Computed values

[PBEsol on rescaled r²SCAN geometries] PtAl₂ [Fm3̄m, no. 225], Br bound to the Al vacancy (remark: not checked against measurements; the lowest interstitial has a host atom off its site, which may take a high barrier to reach; in the undisturbed crystal it would dissolve less, bind to vacancies much more strongly and perhaps move faster): log₁₀(N_vac/N_host) for a trapped Br fraction of 0.5 at T = 100 °C = -14.5, log₁₀(N_vac/N_host) for a trapped Br fraction of 0.5 at T = 400 °C = -7.8, log₁₀(N_vac/N_host) for a trapped Br fraction of 0.5 at T = 800 °C = -4.7